Task: estimate the HSE06@PBE result for a monoclinic Al6P3Sb2As(100) slab (C2, monoclinic) (12.3 Å film).
Answer: electron affinity (EA) 4.09 eV

Q: What does DFT-PBE give for As on the Se site (As_Se) in rhombohedral HgCdSSe (R3m, rhombohedral) (25% As)?
A: The calculated occupied-unoccupied gap is 0.000 eV.

Q: What does DFT-PBE give for a trigonal LiBSe2(11-20) slab (P3m1, trigonal) (3.5 Å film)?
A: The VBM depth below vacuum is 5.60 eV.

Task: estimate the PET-OMat-S (machine-learned potential) result for cubic SnAuNi2 (Fm-3m, cubic).
Answer: Hill shear modulus 21.83 GPa, E_Hill 62.38 GPa, C11 149.0 GPa, C12 144.1 GPa and C44 61.53 GPa